First-principles data

PET-OMAD-S (machine-learned potential) gives Ag2ZnSiSSe3 in P1 a volume of 22.5 Å³/atom.
PET-MAD-S 1.6 (machine-learned potential) predicts that La2Au2Cu in C2/m (remark: without LO-TO splitting) has a highest zone-center phonon frequency of 171 cm-1.
DFT (r2SCAN) gives V3WCN2 in Imm2 (ε_biax = +1.2% in the (010) plane) a volume of 10.2 Å³/atom.
SCAN+rVV10 predicts that Cr2SbTe6 in P-31m has a density of states within about 0.2 eV of the Fermi level of 0.466 states/eV per atom, a spin polarisation near the Fermi level of -0.53 % and a largest spin moment on one atom of 3.032 μB.
MEAM (force field) predicts that PtNi7 in Cmmm (ε_biax = +1.6% in the (001) plane) has an energy relative to the unstrained cell of 4.266 meV/atom and a mean in-plane stress, positive in tension of 3.778 GPa.
AM05 predicts that TiFe2In in P4/mmm (up-up-down-down spin configuration) (remark: doubtful: it includes the strain energy of another functional's geometry) has an energy relative to the parallel start of 7.445 meV per Fe atom.
DFT (r2SCAN) predicts that CaLaAuSSe2 in Cmcm has a hole mass (harmonic mean over directions) of 0.816 m_e.
r2SCAN+D4 predicts that N (elemental nitrogen) in C222_1 (P = 1 GPa) has an onset of strong absorption (10 per μm) of 8.452 eV, a reflectance at 589 nm of 3.231 %, a refractive index at 589 nm of 1.438, an extinction coefficient at 589 nm of 0.000, a refractive index at 193 nm of 1.583 and an extinction coefficient at 193 nm of 0.000. Measurements on N2 (solid) at ambient pressure find a refractive index of 1.22 (at 488 nm, 60 K).
DFT (PBEsol) gives Sr2RuSnO6 in P4/mmm a density of states within about 0.2 eV of the Fermi level of 0.385 states/eV per atom, a spin polarisation near the Fermi level of 14.36 % and a largest spin moment on one atom of 0.406 μB.
r2SCAN+rVV10 gives orthorhombic caesium lead bromide (ε_biax = -1.5% in the (010) plane) a theoretical band gap of 3.13 eV.
DFT (r2SCAN) predicts that Co2NiSn in P4/mmm (on the lattice of Co2NiGa) (remark: without LO-TO splitting) has a highest zone-center phonon frequency of 332 cm-1.
EAM (force field) predicts that TiTaFeCo in F-43m has a shear modulus (Hill average) of 44.15 GPa, a Young's modulus (Hill average) of 121.4 GPa, an elastic constant C11 of 180.2 GPa, an elastic constant C12 of 152.4 GPa, an elastic constant C44 of 90.86 GPa and a Poisson's ratio (Hill average) of 0.375.
DFT (LDA) gives AgAlS2 (silver thioaluminate) in P3m1 a hole mass (harmonic mean over directions) of 0.693 m_e.
DFT (r2SCAN) predicts that TaNbMn2Ni4 in P4/mmm (+0.5% uniaxial strain parallel to [001]) has a density of states within about 0.2 eV of the Fermi level of 0.645 states/eV per atom, a spin polarisation near the Fermi level of -53.03 %, a largest spin moment on one atom of 3.033 μB, an energy relative to the unstrained cell of 0.190 meV/atom and a uniaxial stress, positive in tension of 1.054 GPa.
MACE-MPA-0 (machine-learned potential) gives YReCo4 in F-43m a volume of 13.8 Å³/atom.
MVS gives BaCaRuInO6 in F-43m (constrained to the BaCaRuAlO6 lattice) a largest spin moment on one atom of 2.068 μB.
rVV10 gives Cl in Pbca a density of 2.244 g/cm³, a mean distance to the nearest neighbour of 2.066 Å, a lattice constant a of 7.116 Å, a lattice constant b of 8.149 Å, a lattice constant c of 7.240 Å and a mean distance from the Cl site to its first shell of neighbours of 2.066 Å. In experiments on Cl2 (solid, Cmce), the density is 2.09 g/cm³ (113 K, macroscopic).
hybrid DFT (HSE06) gives MgCdHg2Se4 in R3m a formation energy of -0.69 eV/atom.
PET-OMat-S (machine-learned potential) gives Zr4Mo3 in C2/m a bulk modulus of 126 GPa.
DFT (PBEsol) gives CaCdO2 in P4/mmm an elastic constant C33 of 228.9 GPa, an elastic constant C44 of 62.72 GPa, a Poisson's ratio (Hill average) of 0.279, a longitudinal speed of sound in a polycrystal of 6.129 km/s, a transverse speed of sound in a polycrystal of 3.393 km/s and an elastic Debye temperature of 475.2 K.
DFT (PBEsol) predicts that NiF3 (nickel(III) fluoride) in Pm-3m (constrained to the TiF3 lattice) (remark: doubtful: a control may not isolate what it is meant to, or may not be quite as described) has a shear modulus (Hill average) of 39.05 GPa, a Young's modulus (Hill average) of 78.88 GPa, an elastic constant C11 of 102.7 GPa, an elastic constant C12 of -11.12 GPa and an elastic constant C44 of 30.21 GPa.
DFT (r2SCAN) gives HgZn4SSe4 in I-4m2 a theoretical band gap of 1.13 eV.
hybrid DFT (HSE06) gives Sn2MgO3 in P2_1/m a theoretical smallest direct gap of 1.700 eV.
r2SCAN+rVV10 predicts that Ti2MoSn in P4_2/mmc has a volume of 17.0 Å³/atom.